{"compound": "tetragonal Ga2MgSiP4", "space_group": "I-42m", "system": "lattice fixed to that of MgGa2SiAs4", "method": "PBEsol", "remark": "doubtful", "static permittivity": 14.2}